Compound & Case & Method & Remark & Result \\
\hline
hydroxylated α-cristobalite SiO2(101) (single silanols, 4.9 OH/nm²) & N atom (in C8H20MoN3; bonded to 2 H and Mo; accepting an H bond from O) of the adsorbed product of the step O-Mo(NtBu)2(NMe2)* + NH3 → O-Mo(NtBu)2(NH2)* + HNMe2 (earlier: Mo(NtBu)2(NMe2)2 binds at O-H and loses NMe2 as HNMe2), adsorbate coverage of 0.61 per nm² & PBEsol ΔSCF on r2SCAN+rVV10 geometries & its lab check passed, but had no case like this; the product may have lower forms & core-level N 1s binding energy (from the vacuum level of the adsorbate-free surface, calibrated to one measured line) 404.14 eV \\
clean β-Si3N4(0001) slab & surface N atom (bonded to 2 Si, and to O of the adsorbate; 0.2 Å below the adsorbate-free surface's top heavy atom) beside reacted O3 (split into O (on Si) and O2 (on N and Si)), adsorbate coverage of 0.67 per nm² & PBEsol ΔSCF on r2SCAN+rVV10 geometries & its lab check passed, but had no case like this; the surface is metastable, as it has a lower form; other products may be lower; less sure, as electrons probably drifted into a level that the hole pulls down & core-level N 1s binding energy (from the vacuum level of the adsorbate-free surface, calibrated to one measured line) 405.31 eV; core-level N 1s binding-energy shift (relative to the substrate's own line) 2.50 eV \\